{"formula": "Sc(CH3NC(CH3)NCH2)Cp2 adsorbed on Al/Sc-terminated Al3Sc(111)", "xc": "rev-vdW-DF2", "remark": "some starts fell apart, so it may be short-lived", "maximum C-C bond length within the adsorbate [angstrom]": 1.50, "r(Sc–N) within the adsorbate [angstrom]": 2.20}